CsScS2 [P63/mmc, No. 194] by HSE06 -> lowest zone-center optical phonon frequency (negative if imaginary) 47.78 cm⁻¹
Li2SnI6 [R-3, No. 148] by r²SCAN+rVV10+SOC -> formation enthalpy -1.10 eV/atom
Lu4S3O4 [Amm2], on the lattice of Y4S3O4 by r2SCAN -> calculated minimum direct band gap 2.233 eV
KLuIn2Br6 [R3, No. 146] by r2SCAN -> volume 37.2 Å³/atom
K2RbYI6 [R3] by GW (G0W0@r²SCAN) -> calculated band gap 6.23 eV
Sc2Ru2Al [Immm] by r2SCAN -> density of states within about 0.2 eV of the Fermi energy 0.633 states/eV per atom
Rh2ZnB2 [I4/mmm] by LDA -> density of states within about 0.2 eV of the Fermi energy 0.238 states/eV per atom
ordered CrS1.5Se0.5 [P3m1, No. 156], external pressure of 2 GPa by r²SCAN+D3(BJ) -> calculated band gap 0.16 eV
SrYZn [P4/nmm, No. 129] by HSE06 (remark: doubtful: it includes the strain energy of another functional's geometry) -> formation enthalpy -0.09 eV/atom
D022 tantalum trialuminide, -1.5% equibiaxial strain in (100) by r2SCAN -> density of states within about 0.2 eV of the Fermi energy 0.144 states/eV per atom, E_strain 6.793 meV per atom, average in-plane normal stress (+ tensile, − compressive) -4.791 GPa
SrSbO3 [R-3, No. 148] by HSE06 -> formation enthalpy -2.00 eV/atom
Cd2Hg3S5 [R3m] by r2SCAN -> calculated band gap 0.33 eV
Ca2Ti2SnSiO10 [C2, No. 5], +0.75% equibiaxial strain in (010) by r2SCAN -> volume 12.5 Å³/atom
Al2In2PAsSb2 [Fmm2], -1% uniaxial strain along [100] by r2SCAN (remark: without LO-TO splitting) -> ω_max(Γ) 368 cm⁻¹
SnB [R3m, No. 160] by HSE06 -> density of states within about 0.2 eV of the Fermi energy 0.221 states/eV per atom, ⟨v_F⟩ 12.14 10⁵ m/s
BSiSbN4 [R3] by MACE-MPA-0 (machine-learned potential) -> volume 14.8 Å³/atom
KNa2PO4 [I-42m] by PBEsol -> ε(0) 7.0
CdZn3S3Se [R3m] by r2SCAN -> effective mass of electrons 0.17 m₀
Ti4O [Pm-3m, No. 221] by SCAN -> density of states within about 0.4 eV of the Fermi energy 0.793 states/eV per atom
SnGe6Si [P3m1] by r2SCAN -> volume 23.9 Å³/atom
Hf5Co [P4/mmm, No. 123] by AM05 -> formation enthalpy -0.10 eV/atom
MgSe2 [R-3m, No. 166], +1.2% equibiaxial strain in (0001) by r2SCAN -> E_strain 2.097 meV per atom, average in-plane normal stress (+ tensile, − compressive) 1.104 GPa
TiVGe4 [F222] by PBEsol -> formation enthalpy -0.38 eV/atom
WNbC2 [Amm2, No. 38] by r2SCAN -> electron-phonon mass enhancement parameter λ 0.739, 300 K electron mean free path 3.030 nm
ordered Mg0.5Hg0.5S [R3m, No. 160], external pressure of 3 GPa by r2SCAN -> calculated minimum direct band gap 1.237 eV
chalcopyrite ZnSiAs2 [I-42d], at 2 GPa by optB88-vdW -> calculated minimum direct band gap 0.973 eV; vs lab value: ZnSiAs2 (chalcopyrite, I-42d) at ambient pressure: smallest direct gap 2.13 eV (298 K)
WTa2Pt [P4/mmm], on the lattice of WMo2Pt by EAM (force field) -> single-crystal elastic constant C11 126.7 GPa, single-crystal elastic constant C12 161.5 GPa, single-crystal elastic constant C13 167.5 GPa, single-crystal elastic constant C33 91.54 GPa, single-crystal elastic constant C44 72.17 GPa
BiRhBr6 [C2, No. 5] by HSE06+D3(BJ) -> volume 29.7 Å³/atom
Sc4NiCu3 [P4/mmm, No. 123] by r2SCAN -> volume 16.6 Å³/atom
CaMg2Se3 [Immm, No. 71], fixed CaMg2S3 cell by HSE06 -> calculated minimum direct band gap 3.803 eV
W2NbMo [P-1] by HSE06 -> calculated band gap 0.00 eV
BiSbIn2O6 [Pmn21, No. 31], [001] axis strained uniaxially by +1% by PBEsol -> ε(0) 55.5